the loss of CO from W(CO)₃(NH₃) to give W(CO)₂(NH₃) in the gas phase was studied in CCSD(T)//ωB97X-D3(BJ) (remark: not checked against measurements), where its bond strength (BDE, 0 K) equals 2.89 eV.